With DFT-r2SCAN, we obtain for W diffusion along the Σ11 (332)[1-10] symmetric tilt grain boundary in bcc Mo (remark: this method missed its lab check) an energy of the substitutional W above the most stable state of W there of 0.00 eV, an energy of the pair of substitutional W and a vacancy on Mo sites above the most stable state of W there of 1.79 eV and an energy of the W interstitial or interstitialcy above the most stable state of W there of 2.33 eV.